Computed values

With one-shot HSE06 on r2SCAN+rVV10 orbitals and geometries, we obtain for a freestanding (111)-oriented cubic Fm-3m HfO2 thin film with a thickness of 5 cation layers (in-plane lattice relaxed, with areas as cut, bare, held to its symmetry) (remark: not checked against measurements; keeps its phase only while its symmetry is held; the k-mesh can miss a band edge) a χ (bulk CBM, two-surface average) of 2.52 eV.
With r2SCAN+rVV10, we obtain for an unsupported 5-cation-layer ZrO2 (111) slab cleaved from the monoclinic P21/c phase (with 1 × (O replaced by 2 F) on each face per 49 Å² cell) (remark: not checked against measurements; the k-mesh can miss a band edge) a χ (bulk CBM, two-surface average) of 3.77 eV.
Calculations on a free-standing (001) film of 6 cation layers cut from brookite (Pbca) TiO2 (indexed on a 9.2 × 5.4 × 5.1 Å cell, with 1 H2O taken up on each face per 50 Å² cell) with r2SCAN+rVV10 (remark: not checked against measurements; sensitive to the arrangement of H; the k-mesh can miss a band edge) yield a χ (bulk CBM, two-surface average) of 4.85 eV.
Calculations on a Pca2_1 Hf0.5Zr0.5O2 (010) slab in vacuum (6 cation layers) (polar axis c, Hf and Zr in alternate planes, in-plane lattice relaxed, with areas as cut, bare) with r2SCAN+rVV10 (remark: not checked against measurements; the k-mesh can miss a band edge) yield a χ (bulk CBM, two-surface average) of 3.24 eV.
With r2SCAN+rVV10, we obtain for free-standing rs-MgO(100) (bulk space group Fm-3m, thickness of 8 cation layers) (2×2 cell, with 1 H2O taken up on each face per 35 Å² cell) (remark: not checked against measurements; sensitive to the arrangement of H; the k-mesh can miss a band edge) a χ (bulk CBM, two-surface average) of -0.20 eV.
Calculations on a free-standing (10-11) film of 4 cation layers cut from hexagonal (P-3m1) La2O3 (indexed on a 3.9 × 3.9 × 6.1 Å cell, bare) with HSE06 on r2SCAN+rVV10 geometries (remark: not checked against measurements; the k-mesh can miss a band edge) yield a χ (bulk CBM, two-surface average) of -2.76 eV.
Calculations on an unsupported 8-cation-layer slab model of the (0001) surface of α-Al2O3 (corundum, R-3c) (indexed on a 4.8 × 4.8 × 13.0 Å cell, with 1 HCl taken up on each face per 20 Å² cell) with r2SCAN+rVV10 (remark: not checked against measurements; sensitive to the arrangement of H; the k-mesh can miss a band edge) yield a χ (bulk CBM, two-surface average) of 2.14 eV.
With r2SCAN+rVV10, we obtain for a free-standing (10-10) film of 6 cation layers cut from wurtzite (P63mc) AlN (2×1 cell, with 1 NH3 taken up on each face per 31 Å² cell) (remark: not checked against measurements; sensitive to the arrangement of H; the k-mesh can miss a band edge) a χ (bulk CBM, two-surface average) of -0.41 eV.
Calculations on free-standing GeO2(001) (α-PbO2-type parent phase, Pbcn, No. 60, thickness of 3 cation layers) (indexed on a 4.3 × 5.3 × 4.8 Å cell, bare) with r2SCAN+rVV10 (remark: not checked against measurements; it may have no barrier to the lower form; only metastable; the k-mesh can miss a band edge) yield a χ (bulk CBM, two-surface average) of 5.14 eV.
With r2SCAN+rVV10, we obtain for a free-standing (11-20) film of 10 cation layers cut from wurtzite (P63mc) GaN (with 4 H2O taken up on each face per 29 Å² cell) (remark: not checked against measurements; some molecules are loosely bound and turn easily; sensitive to the arrangement of H; the k-mesh can miss a band edge) a χ (bulk CBM, two-surface average) of 3.17 eV.
With r2SCAN+rVV10, we obtain for a free-standing rutile (P42/mnm) SnO2(101) slab with 6 cation layers (with 1 × (O replaced by NH) on each face per 27 Å² cell) (remark: not checked against measurements; sensitive to the arrangement of H; the k-mesh can miss a band edge) a χ (bulk CBM, two-surface average) of 5.03 eV.